Computed values

an isolated pair of neutral Ne and Ba atoms, lowest electronic state found, classical scattering by the repulsive part of the potential, Ba striking Ne at rest, by laboratory energy / scalar-relativistic r²SCAN (remark: not checked against measurements) / nuclear stopping cross section (at 781 eV): 624 eV Å² / nuclear stopping cross section (at 2342 eV): 1120 eV Å² / nuclear stopping cross section (at 7805 eV): 1870 eV Å²
amorphous InGaZnO4 of low density (5.53 g/cm³), O atom (bonded to 1 In, 1 Ga and 1 Zn at 1.84 to 2.10 Å), defect-free, quenched sample 3 / r²SCAN with semicore states (remark: such values missed their lab check; a learned potential made the glass) / quadrupole coupling C_Q of ¹⁷O: 5.57 MHz
amorphous InGaZnO_x (In/Ga/Zn molar ratio 3/1/1), O atom (neighbours Ga at 1.89 Å (which has 4 O), In at 2.04 Å (5 O), In at 2.06 Å (3 O); 2.52 Å from the defect) at an O vacancy holding one H (charge 0; as H on metal; the missing O was bonded to 4 In; nearest metals In at 2.1 Å, In at 2.1 Å, In at 2.6 Å, In at 2.6 Å and In at 2.9 Å) / LAK on r²SCAN geometries (remark: not checked against measurements; a learned potential made the glass; it may ionize in a larger cell; this form is never the stable one in HSE06) / isotropic ¹⁷O hyperfine coupling: -40.6 MHz / principal ¹⁷O hyperfine value (smallest in size): -28.7 MHz / principal ¹⁷O hyperfine value (middle in size): -28.8 MHz / principal ¹⁷O hyperfine value (largest in size): -64.2 MHz
wurtzite GaN with In on 33.3% of the cation sites, (0001) film at 0% biaxial strain, one quasi-random Ga32In16N48 cell / r²SCAN+rVV10 / effective coordination number of Ga: 4.0 / mean bond length of Ga: 1.960 Å / effective coordination number of In: 4.0 / mean bond length of In: 2.130 Å / effective coordination number of N: 3.8 / mean bond length of N: 2.000 Å
WC in P-6m2, #187, Cu incorporated on the C sublattice, Δμ_i ≤ 0 and vacancy E_f ≥ 0 as the only bounds on the rich limits, no limits from other compounds / PBEsol on r²SCAN geometries (remark: not checked against measurements) / solution energy (W-rich, Cu from bulk Cu): 5.90 eV / solution energy (C-rich, Cu from bulk Cu): 6.39 eV
non-crystalline Ga2O3, Ga atom (bonded to 5 O; 3.66 Å from the defect) at interstitial H (charge -1; as H on metal; nearest metals Ga at 1.6 Å, Ga at 1.9 Å, Ga at 2.8 Å, Ga at 2.9 Å and Ga at 2.9 Å) / LAK on r²SCAN geometries (remark: such values missed their lab check; a learned potential made the glass; usually not the lowest form at this charge) / quadrupole coupling C_Q of ⁷¹Ga: -13.1 MHz
loss of one Cl atom from adsorbed Al(CH3)Cl2 to the Cu(111) surface, leaving Al(CH3)Cl* and Cl* / harmonic transition-state theory on rev-vdW-DF2 (remark: this method missed its lab check on barriers) / log10 of the forward rate constant in s⁻¹ (200 °C): 10.2 / log10 of the forward rate constant in s⁻¹ (300 °C): 10.7 / log10 of the forward rate constant in s⁻¹ (400 °C): 11.0 / log10 of the backward rate constant in s⁻¹ (300 °C, per site at unit coverages): 12.0 / log10 of the reaction probability per collision from the gas (300 °C): 0.0
clean Si(100)-p(2×2) with buckled dimers, Al atom (bonded to C and 2 Cl, and to Si of the surface) of intact adsorbed AlMeCl2, surface concentration Γ = 0.85 nm⁻² / r²SCAN on r²SCAN+rVV10 geometries (remark: at best metastable, as a reacted form is lower) / Bader charge of Al (ground state): 2.16 e / Bader charge of Al (with the core hole, counting its charge): 1.44 e / adsorbate's gain of Bader electrons with the core hole (which overstates the charge transfer): 1.17
H2 adsorbed on Ru(0001) precovered with 1.9 dmpd per nm², 1.59 nm² cell, dmpd: 2,4-dimethylpentadienyl / optB88-vdW//rev-vdW-DF2 (remark: the same calculation in rev-vdW-DF2 missed its lab check on clean surfaces; an adsorbed state may be short-lived) / adsorption energy (negative if bound): -0.18 eV
amorphous InGaZnO_x (In/Ga/Zn molar ratio 4/2/3), Zn atom (bonded to 4 O at 1.93 to 1.99 Å), defect-free, melt-quenched sample 6 / HSE06 on r²SCAN geometries (remark: such values missed their lab check; a learned potential made the glass; the sign means little, as η is near 1) / quadrupole coupling C_Q of ⁶⁷Zn: -6.5 MHz
gas-phase ion-pair formation e⁻ + CH2Ph → C7H6⁺ (SMILES [CH]c1ccccc1) + H⁻ + e⁻, parent molecule: benzyl radical / B2GP-PLYP-D3(BJ)//ωB97X-D3(BJ) (remark: not checked against measurements; spin-contaminated) / thermochemical threshold energy at 0 K: 11.39 eV
an isolated pair of neutral F and Zr atoms, lowest electronic state found, positive if the Zr end is positive / scalar-relativistic r²SCAN / dipole moment (0.45 Å apart): 3.18 D / dipole moment (0.5 Å apart): 2.97 D / dipole moment (0.6 Å apart): 1.58 D / dipole moment (0.7 Å apart): -2.00 D / dipole moment (0.8 Å apart): -2.58 D / dipole moment (0.9 Å apart): -3.17 D
gas-phase silylation Cu(dmap)2 + SiH4 → Cu(SiH3)(dmap) + Hdmap, Hdmap: 1-dimethylamino-2-propanol, dmap: 1-dimethylamino-2-propoxide / transition-state theory with Eckart tunneling on ωB97M-V//ωB97X-D3(BJ) (remark: not checked against measurements) / log10 of the reaction probability per collision (100 °C, high-pressure limit): -17.3 / log10 of the reaction probability per collision (200 °C, high-pressure limit): -14.5 / log10 of the reaction probability per collision (300 °C, high-pressure limit): -12.6 / log10 of the reaction probability per collision (400 °C, high-pressure limit): -11.2
α-Al2O3 (0001) (hydroxylated, bridging OH: 15.3 nm⁻²), surface O atom (bonded to H and Al, and to Al of the adsorbate; donating 2 H bonds to O; 0.2 Å above the adsorbate-free surface's top heavy atom) beside the adsorbed product of the step O-SiMe3* + AlMe3 → O-AlMe2* + SiMe4 (earlier: SiMe3(NMe2) binds at O-H and loses NMe2 as HNMe2), surface concentration Γ = 0.73 nm⁻² / r²SCAN ΔSCF on r²SCAN+rVV10 geometries (remark: its lab check passed, but had no case like this; the product may have lower forms) / core-level O 1s binding energy (from the vacuum level of the adsorbate-free surface, calibrated to one measured line): 536.17 eV / core-level O 1s binding-energy shift (relative to the substrate's own line): 1.93 eV / initial-state part of the O 1s shift (relative to the substrate's own line): 1.41 eV / final-state (screening) part of the O 1s shift (relative to the substrate's own line): 0.52 eV
Hf0.5Zr0.5O2 in space group Pca2₁ (No. 29), (001) film, -1% biaxial strain, one Hf16Zr16O64 SQS / r2SCAN (remark: not checked against measurements) / lattice constant a: 5.214 Å / lattice constant b: 5.000 Å / lattice constant c: 5.110 Å
amorphous InGaZnO_x (In/Ga/Zn molar ratio 1/1/4), O atom (neighbours Ga at 1.81 Å (which has 4 O), Ga at 1.87 Å (4 O), Zn at 1.99 Å (4 O); 3.89 Å from the defect) at interstitial H (charge -1; as H on metal; nearest metals Zn at 1.6 Å, Zn at 1.7 Å, Zn at 2.9 Å, Ga at 3.2 Å and In at 3.5 Å) / HSE06 on r²SCAN geometries (remark: such values missed their lab check; a learned potential made the glass; usually not the lowest form at this charge; includes a lasting rearrangement of the glass; the sign means little, as η is near 1) / quadrupole coupling C_Q of ¹⁷O: -4.89 MHz / field-gradient asymmetry η: 0.93
the gas-phase dissociative ionization e⁻ + SiHCl2Br → SiCl2Br + H⁺ + 2 e⁻ / ωB97M-V//ωB97X-D3(BJ) (remark: not checked against measurements) / thermochemical threshold energy at 0 K: 17.32 eV
gas-phase dissociative ionization e⁻ + MgCl(NEt2) → MgCl + NEt2⁺ (rearranged) + 2 e⁻ / B2GP-PLYP-D3(BJ)//ωB97X-D3(BJ) (remark: not checked against measurements) / thermochemical threshold energy at 0 K: 8.08 eV
dissociative electron attachment to gas-phase Co(NH2) giving Co⁻ + NH2 / PBE0-D3(BJ)//ωB97X-D3(BJ) (remark: not checked against measurements) / thermochemical threshold energy at 0 K: 1.84 eV
interstitial oxygen in amorphous indium gallium zinc oxide (In:Ga:Zn = 1:3:2), site forming a peroxide in charge state 0, one O bonded to Ga (1.89 Å) and In (2.13 Å), the other to Ga (1.93 Å) and In (2.55 Å), Fermi level at the CBM, relative to ½O2 / HSE06 (remark: a learned potential made the glass; not checked against measurements, and a related check on crystals missed; one site in one model) / formation energy (charge 0): 1.10 eV / formation energy (charge -2): -1.34 eV
gas-phase dissociative electron attachment e⁻ + AsH2(iPr) → AsH2 + iPr⁻ / CCSD(T)//ωB97X-D3(BJ) (remark: not checked against measurements) / thermochemical threshold energy at 0 K: 2.69 eV
amorphous InZnO_x (In/Zn = 1/2), Zn atom (bonded to 4 O at 1.90 to 1.99 Å), defect-free, melt-quenched sample 1 / r2SCAN (remark: such values missed their lab check; a learned potential made the glass) / quadrupole coupling C_Q of ⁶⁷Zn: -18.1 MHz / field-gradient asymmetry η: 0.33
gaseous AlMe3(OMe2), name: (dimethyl ether)trimethylaluminium / binary-encounter-Bethe (BEB) theory on Hartree-Fock orbitals with an ωB97M-V threshold (remark: not checked against measurements) / electron-impact ionization rate coefficient (Maxwellian electrons, kT = 2 eV): 6.2e-16 m³/s / electron-impact ionization rate coefficient (Maxwellian electrons, kT = 3 eV): 4.5e-15 m³/s / electron-impact ionization rate coefficient (Maxwellian electrons, kT = 5 eV): 2.7e-14 m³/s / electron-impact ionization rate coefficient (Maxwellian electrons, kT = 10 eV): 1.4e-13 m³/s
4H-SiC, pair made of B incorporated on the C sublattice and N incorporated on the C sublattice, 4H polytype, charge +1, spin 1/2, on the hexagonal site of C and the quasi-cubic site of C, about C1 symmetry, nucleus: Si with 2 C at 1.87 Å, 1 N at 1.91 Å and 1 B at 1.92 Å, 1.92 Å from the atom with the most spin / HSE06 (remark: the isotropic part lacks core polarization) / principal ²⁹Si hyperfine value (smallest in size): 19.2 MHz / principal ²⁹Si hyperfine value (middle in size): 21.0 MHz / principal ²⁹Si hyperfine value (largest in size): 22.1 MHz